Calculated properties

Within r2SCAN+rVV10, CdGe7Te8 in R3m, #160 is found to have a density of 6.26 g/cm^3, an energy relative to competing phases of 40 meV atom⁻¹ and an E_coh of 3.20 eV atom⁻¹.